GaInZnO4 in R3m, Si(Ga) defect, modeled as ordered, charge state q = +1 | r2SCAN meta-GGA | distance from Si to O (the 3 nearest O) 1.72 Å | stretching force constant between Si and O (the 3 nearest O) 11.6 eV/Å² | distance from Si to O (the 4th nearest O) 1.80 Å | stretching force constant between Si and O (the 4th nearest O) 3.8 eV/Å² | distance from Si to O (the 5th nearest O) 1.84 Å | stretching force constant between Si and O (the 5th nearest O) 2.5 eV/Å²